Calculated properties

1. SnGeSi6 (P-42m, tetragonal): r²SCAN length of lattice vector a 5.604 Å, unit-cell edge length c 5.611 Å, volumetric mass density 3.391 g/cc, average nearest-neighbor distance 2.406 Å, smallest first-neighbour distance of germanium 2.420 Å, first-shell Ge bond distance (max.) 2.420 Å
2. Sr3Ag2Mg2P4 (P-3m1): AM05 conduction-band effective mass 0.39 m_0
3. Li2TlGaSe4 (I-4, tetragonal): GGA-PBEsol C13 29.96 GPa, C33 49.00 GPa, C44 20.83 GPa, polycrystalline Poisson's ratio ν (Hill average) 0.320, aggregate compressional wave velocity V_P 3.227 km/s, aggregate shear-wave velocity V_S 1.662 km/s
4. CsKLi2ZrS4 (P2, monoclinic): r²SCAN+SOC atomic volume 27.9 A^3/atom
5. Fe2Se3 (R-3c, rhombohedral): PET-OMat-S (machine-learned potential) bulk modulus K 98 GPa
6. Ti5W4 (P-3m1, trigonal): GGA-PBEsol bulk modulus K 178 GPa
7. GeSn2S2Se4 (P3m1, trigonal): HSE calculated band gap 0.67 eV
8. MgSe (R3m, rhombohedral), +2% uniaxial strain along [1-100]: GGA-PBEsol E_strain 1.364 meV atom⁻¹, uniaxial stress (tension positive) 0.853 GPa